{"formula": "Sn2Sb2O5", "sg": "C2221", "xc": "r2SCAN+rVV10", "magnetic moment [μB per atom]": 0.00}
{"formula": "SnGeO4", "sg": "I4_1/amd", "xc": "r2SCAN+rVV10", "magnetic moment [μB per atom]": 0.00}
{"formula": "Eu2Y2Se5", "sg": "Cmcm", "xc": "r2SCAN meta-GGA", "remark": "the magnetic order is undecided", "magnetic moment [μB per atom]": 1.55}
{"formula": "NbVF6", "sg": "P-1", "xc": "r2SCAN+U", "magnetic moment [μB per atom]": 0.50}
{"formula": "Th2HfO6", "sg": "P-3m1", "xc": "r2SCAN meta-GGA", "magnetic moment [μB per atom]": 0.00}
{"formula": "Rb4NaGeO3(NH)(NH2)", "sg": "P-1", "xc": "B3LYP", "magnetic moment [μB per atom]": 0.00}
{"formula": "Ga2WN4", "sg": "P-42m", "xc": "r2SCAN meta-GGA", "magnetic moment [μB per atom]": 0.00}
{"formula": "CuSi3", "sg": "Cmmm", "xc": "r2SCAN meta-GGA", "magnetic moment [μB per atom]": 0.00}
{"formula": "SrY3HfN5", "sg": "P4/nmm", "xc": "r2SCAN meta-GGA", "magnetic moment [μB per atom]": 0.00}
{"formula": "Cs3CoFe3O8", "sg": "P1", "xc": "HSE06 hybrid DFT", "magnetic moment [μB per atom]": 0.00}
{"formula": "FeCoSi", "sg": "Pnma", "xc": "r2SCAN meta-GGA", "magnetic moment [μB per atom]": 1.08}
{"formula": "RuInAs2", "sg": "Pmn2_1", "xc": "r2SCAN+rVV10", "magnetic moment [μB per atom]": 0.00}
{"formula": "ThZr3Pt4", "sg": "Pmma", "xc": "r2SCAN meta-GGA", "magnetic moment [μB per atom]": 0.00}
{"formula": "Ca2Cu5N3", "sg": "Pmm2", "xc": "r2SCAN meta-GGA", "magnetic moment [μB per atom]": 0.01}
{"formula": "MgMn2Rh2P4", "sg": "P2_1/c", "xc": "r2SCAN meta-GGA", "magnetic moment [μB per atom]": 0.00}
{"formula": "BaSrY2S5", "sg": "C2/m", "xc": "r2SCAN meta-GGA", "magnetic moment [μB per atom]": 0.00}